With PET-MAD-S 1.6 (machine-learned potential), we obtain for Mg2Pb2Se3Te(010) surface (space group P1) (t_film = 10.4 Å) (remark: doubtful: the cell's symmetry or starting geometry may have kept it from a lower structure) an E_surf of 0.44 J/m2.
With r²SCAN, we obtain for the (110) surface of TiRu5Si4 (space group P4/mmm) (4.2 Å film) an E_surf of 2.06 J/m2.
Calculations on the (10-11) surface of Ti2Se3 (space group R-3c) (7.8 Å film) with MACE-MPA-0 (machine-learned potential) yield an E_surf of 0.70 J/m2.
Calculations on RuP3(001) surface (space group P-1) (t_film = 10.9 Å) with PBEsol yield an E_surf of 1.95 J/m2.